crystal	symmetry	theory	remark	result
tetragonal CuO₆Ra₂Te	#139	r2SCANh	-	calculated minimum direct energy gap 2.40 eV; mass per unit volume 8.59 g/cm3; energy above the lowest-energy combination of other phases 35 meV per atom
Er3Co2Ga4	P-6	r2SCAN	4f moments left out; the magnetic order is undecided	maximum local moment m_max 1.14 μ_B; saturation magnetisation μ_0M_s 0.06 T; spin polarization ratio at the Fermi energy (absolute value) 13 %
monoclinic CaSe₄Y₂	#10	AFQMC on the volume (against r2SCAN)	-	AFQMC volume correction -1.9 %
orthorhombic FeGe₃Mn₂	#65	r2SCAN	-	atomic volume 14.9 Å^3/atom